Calculated properties

Calculations on substitutional Be on the Al site at the Al-core 90° Shockley partial in AlAs [F-43m] (Burgers vector 1/6⟨112⟩, line along ⟨110⟩, glide plane (111), core structure: glide set, with the double-period reconstruction, one defect per 16.1 Å of line) with r²SCAN (remark: this method missed its lab check in Si; includes the potential of a charged line, which depends on the cell) yield a defect–dislocation interaction energy, attraction counted as positive, Fermi energy 0.78 eV above the valence band edge of 0.95 eV and a defect–dislocation interaction energy, attraction counted as positive, Fermi energy 1.29 eV above the valence band edge of -0.07 eV.